Within HSE06, AgCuF3 in P-1 is found to have a theoretical electronic band gap of 3.78 eV.